DFT results

Task: estimate the r2SCAN+rVV10 result for Ba4Zr3Ti(BO3)8 in R-3c.
Answer: volume per atom 12.7 Å³/atom

Q: What does r2SCAN+rVV10 give for CoHfS3 in P21/m?
A: The volume per atom is 20.9 Å³/atom.

Q: What does DFT-r2SCAN give for K2IF in P4/nmm?
A: The volume per atom is 31.1 Å³/atom.

Task: estimate the DFT-r2SCAN result for MgCdSi in P1.
Answer: volume per atom 21.3 Å³/atom

Q: What does r2SCAN+U give for Cu5O4 in C2/m?
A: The volume per atom is 11.2 Å³/atom.

Task: estimate the HSE06+D3 result for C20H18O2N4 in P-1.
Answer: volume per atom 9.9 Å³/atom

Q: What does DFT-r2SCAN give for Sc6ZnGaC2 in Fm-3m?
A: The volume per atom is 18.0 Å³/atom.

Task: estimate the DFT-r2SCAN result for TbInZrS5 in P21/c.
Answer: volume per atom 22.3 Å³/atom

Task: estimate the DFT-r2SCAN result for BaYGe2 in Cmcm.
Answer: volume per atom 28.0 Å³/atom

Q: What does DFT-r2SCAN give for ThCo3 in Cmcm?
A: The volume per atom is 16.1 Å³/atom.

Task: estimate the r2SCAN+rVV10 result for CoNi2P in Pnma.
Answer: volume per atom 10.9 Å³/atom

Q: What does DFT-PBEsol give for K3BaNb2Mo2O12 in Fdd2?
A: The volume per atom is 12.5 Å³/atom.

Task: estimate the DFT-r2SCAN result for MgB2C6 in F222.
Answer: volume per atom 9.8 Å³/atom

Task: estimate the DFT-r2SCAN result for SrCuC in P-1.
Answer: volume per atom 18.2 Å³/atom

Q: What does DFT-r2SCAN give for CuTiTaO5 in P21?
A: The volume per atom is 13.9 Å³/atom.

Q: What does DFT-r2SCAN give for K3CuSb2 in P21/c?
A: The volume per atom is 35.9 Å³/atom.

Q: What does r2SCAN+U give for TlNiInI6 in P-1?
A: The volume per atom is 45.0 Å³/atom.

Q: What does r2SCAN+U give for NaBaWMoO6 in F-43m?
A: The volume per atom is 13.0 Å³/atom.

Q: What does r2SCAN+rVV10 give for HfCO4 in P-1?
A: The volume per atom is 13.0 Å³/atom.

Q: What does r2SCAN+rVV10 give for HgSn8 in R-3m?
A: The volume per atom is 36.3 Å³/atom.

Q: What does r2SCAN+U give for SrLaFeReO6 in P4/mmm?
A: The volume per atom is 12.4 Å³/atom.

Task: estimate the r2SCAN+rVV10 result for SiTeSe in C2/m.
Answer: volume per atom 31.8 Å³/atom

Task: estimate the DFT-PBEsol result for Ni2Pd7Te in P-3.
Answer: volume per atom 14.4 Å³/atom

Q: What does r2SCAN+rVV10 give for Na6Cd2O2(O2)3 in P-6m2?
A: The volume per atom is 12.4 Å³/atom.